Simulation summary

crystal, space group, theory, result
Li2PdO2, Immm, PBE, computed band gap 1.1 eV
Sc₂GaB₃N₆, #8, PET-MAD-S 1.6+D3(BJ) (machine-learned potential), lowest optical phonon at the zone centre (negative if imaginary) -101.2 cm⁻¹